Computed values

We ran r²SCAN on an In atom (bonded to 5 O and 1 H; to 6 O without the defect; 2.24 Å from the defect) at an O vacancy holding one H (charge +1; as H on metal; the missing O was bonded to 2 In, 1 Ga and 1 Zn; nearest metals Ga at 1.8 Å, In at 2.2 Å, In at 2.6 Å, Zn at 3.6 Å and Zn at 3.7 Å) in amorphous InGaZnO4 with a low mass density of 5.53 g cm⁻³ (remark: such values missed their lab check, which had only other elements; a learned potential made the glass; includes a lasting rearrangement of the glass) and found that its quadrupole coupling C_Q of ¹¹⁵In is 102 MHz and its field-gradient asymmetry η is 0.84.